DFT results

laurionite (lead chloride hydroxide), (001) facet, terminated by Cl over H, from the bulk band edges by r2SCAN meta-GGA => ionization energy 6.41 eV
monoclinic C$_9$H$_4$FeN$_2$O$_4$ (space group No. 14), (001) facet, terminated by H (out of CH$_2$) over N (out of CN), C (out of CH), H (out of CH), C (out of CN), N, CH (out of CH$_2$) and C, from the bulk band edges by HSE06 hybrid DFT => ionization energy 6.40 eV
Y3Ga5O12 (space group Ia-3d), N on O's site, in the growth that favours it most by r2SCAN with HSE06 band edges (remark: further charges may be stable) => formation energy for E$_F$ in the middle of the band gap 2.57 eV
monoclinic ZrO2 (space group P21/c), F on O's site next to a vacancy of Zr by HSE06 hybrid DFT (remark: the host may rearrange around F_O–v_Zr(+1); F_O–v_Zr can rearrange into a lower defect; the host may rearrange around v_Zr(0); v_Zr can rearrange into a lower defect) => binding energy (Fermi level at the host's own trapped hole's level, > 0 is attractive) 0.40 eV
CaCu5-type lanthanum pentanickel (space group No. 191), (10$\bar{1}$0) facet, terminated by Ni over 2 Ni by r2SCAN meta-GGA => work function 4.91 eV [experiment: LaNi5 (phase not stated): work function 3.47 eV (1200 to 1450 K, thermionic, at maximum emission current, thermionic emission)]
rhombohedral Ba$_2$NF (space group No. 166), neutral vacant F site, F-rich by r2SCAN meta-GGA => formation energy without structural relaxation 6.36 eV, change in total magnetic moment 1 μ_B
MnC2O4·2H2O (space group C2/c), (20-1) surface, ending in 2 H over O and MnC2O4, from the bulk band edges by r2SCAN+U+rVV10 => ionization energy 4.60 eV
orthorhombic cesium tetrathiotungstate (space group No. 62), (001) facet, terminated by Cs over 2 S, from the bulk band edges by HSE06 hybrid DFT => CBM depth below vacuum 2.54 eV
orthorhombic tetraindium triselenide (space group No. 58), vacant In site, 4g (0.1, 0.43, 0), in the defect's most favourable growth limit by r2SCAN+rVV10 with HSE06 band edges => formation energy for E$_F$ in the middle of the band gap 0.49 eV
Cs2CdSn3Se8 (space group P212121), Cd on Sn's site, site 4a at 0.23 0.43 0.98 by DD-RSH-CAM (remark: further charges may be stable) => trap level E$_t$ − E$_v$ (+2/0) 0.98 eV, trap depth E$_c$ − E$_t$ (+2/0) 1.63 eV, trap level E$_t$ − E$_v$ (0/-2) 1.71 eV, trap depth E$_c$ − E$_t$ (0/-2) 0.90 eV
Al8SbAs7 (space group F-43m), C on Sb's site, in the growth that favours it most by r2SCAN with HSE06 band edges => formation energy in the 0 charge state with the Fermi level at the valence band maximum 1.28 eV, formation energy in the -1 charge state with the Fermi level at the valence band maximum 1.36 eV
orthorhombic BaNaP$_3$O$_9$ (space group No. 19), Mg replacing Na, in the growth limit that most favours this defect by r2SCAN with HSE06 band edges (remark: further charges may be stable) => formation energy in the +1 charge state with the Fermi level at the valence band maximum -3.25 eV